Computed values

beta-trisilicon tetranitride, Rh substitutional on Si, best-case growth conditions for incorporation, μ_Rh = -0.36 eV and μ_Si = -1.6 eV with the elemental standard states as zero; r2SCAN with HSE06 band edges (remark: not converged with the cell's size; not checked against measurements); E$_{form}$ at the VBM (q = +2): 4.95 eV
3C-carborundum in F-43m, no. 216, P substitutional on Si, best-case growth conditions for incorporation, μ_P = 0 eV and μ_Si = -0.59 eV with the elemental standard states as zero; r2SCAN with HSE06 band edges + a hydrogenic model with r2SCAN's band mass (remark: not checked against measurements); E$_{form}$ at the VBM (q = 0): 0.79 eV
α-aluminum(III) oxide, B substitutional on Al, best-case growth conditions for incorporation, μ_B = -0.16 eV and μ_Al = -1.77 eV with the elemental standard states as zero; r2SCAN with HSE06 band edges + a polaron self-interaction correction (remark: not checked against measurements); E$_{form}$ at the VBM (q = +1): 0.18 eV
beta-MoSi2 in P6222, Bi on Si's site, in the growth that favours it most, with chemical potentials relative to the elements of 0 eV for Bi and -0.49 eV for Si; r2SCAN with HSE06 band edges (remark: an unsure finite-size correction; not checked against measurements); E$_{form}$ at the VBM (q = +1): 4.06 eV; formation energy ΔE$_f$ with the Fermi level at the center of the bandgap: 4.33 eV
BN (boron nitride) in F-43m, no. 216, Ru in an interstitial position, growth conditions chosen to minimise the dopant's formation energy, Ru chemical potential 0 eV referenced to the element; r2SCAN with HSE06 band edges (remark: a lower state may be missing; not converged with the cell's size; not checked against measurements); E$_{form}$ at the VBM (q = 0): 19.26 eV; E$_{form}$ at the VBM (q = -1): 24.17 eV; E$_{form}$ at the VBM (q = -2): 29.59 eV
ordered Ga$_{0.125}$Al$_{0.875}$N in Cm, no. 8, Mo in an interstitial position, ordered alloy, at the chemical-potential limit that minimizes the defect formation energy, μ_Mo = -0.16 eV referenced to the element; r2SCAN with HSE06 band edges (remark: a lower state may be missing; not checked against measurements); E$_{form}$ at the VBM (q = +1): 6.41 eV; E$_{form}$ at the VBM (q = 0): 10.11 eV; E$_{form}$ at the VBM (q = -1): 15.20 eV; E$_{form}$ at the VBM (q = -2): 20.35 eV
ordered Ge$_{0.25}$Si$_{0.75}$ in P-4m2, no. 115, Ag in an interstitial position, ordered alloy, at the chemical-potential limit that minimizes the defect formation energy, μ_Ag = 0 eV referenced to the element; r2SCAN with HSE06 band edges (remark: a lower state may be missing; not checked against measurements); E$_{form}$ at the VBM (q = +1): 1.86 eV; E$_{form}$ at the VBM (q = -1): 4.14 eV; formation energy ΔE$_f$ with the Fermi level at the center of the bandgap: 2.32 eV
2H-molybdenum(IV) selenide, Sb substitutional on Se, best-case growth conditions for incorporation, μ_Sb = -0.06 eV and μ_Se = -1.13 eV with the elemental standard states as zero; r2SCAN+rVV10 with HSE06 band edges + a hydrogenic model with r2SCAN's band mass (remark: not checked against measurements); E$_{form}$ at the VBM (q = 0): 1.24 eV
cassiterite (tin(IV) oxide), Er substitutional on Sn, best-case growth conditions for incorporation, μ_Er = -8.26 eV and μ_Sn = -3.41 eV with the elemental standard states as zero; r2SCAN with HSE06 band edges (remark: the guest's 4f shell is frozen; not checked against measurements); E$_{form}$ at the VBM (q = +1): 3.11 eV; E$_{form}$ at the VBM (q = -1): 3.65 eV; formation energy ΔE$_f$ with the Fermi level at the center of the bandgap: 2.22 eV
alpha-diarsenic tritelluride in C2/m, no. 12, H in an interstitial position, growth conditions chosen to minimise the dopant's formation energy, H chemical potential -0.71 eV referenced to the element; r2SCAN+rVV10 with HSE06 band edges (remark: a lower state may be missing; not checked against measurements); E$_{form}$ at the VBM (q = +1): 1.06 eV; E$_{form}$ at the VBM (q = 0): 1.72 eV; E$_{form}$ at the VBM (q = -1): 1.97 eV; formation energy ΔE$_f$ with the Fermi level at the center of the bandgap: 1.44 eV
rhombohedral indium(II) selenide, Zn in an interstitial position, growth conditions chosen to minimise the dopant's formation energy, Zn chemical potential -0.35 eV referenced to the element; r2SCAN+rVV10 with HSE06 band edges (remark: a lower state may be missing; not checked against measurements); E$_{form}$ at the VBM (q = +2): 0.18 eV; E$_{form}$ at the VBM (q = +1): 1.03 eV; E$_{form}$ at the VBM (q = 0): 2.01 eV; formation energy ΔE$_f$ with the Fermi level at the center of the bandgap: 1.33 eV
2H-WS2 in P63/mmc, Co on W's site, in the growth that favours it most, with chemical potentials relative to the elements of -0.9 eV for Co and -2.08 eV for W; r2SCAN+rVV10 with HSE06 band edges (remark: not checked against measurements); E$_{form}$ at the VBM (q = +1): 2.76 eV; E$_{form}$ at the VBM (q = 0): 2.81 eV; E$_{form}$ at the VBM (q = -1): 3.54 eV; E$_{form}$ at the VBM (q = -2): 4.50 eV; E$_{form}$ at the VBM (q = -3): 6.47 eV; formation energy ΔE$_f$ with the Fermi level at the center of the bandgap: 2.75 eV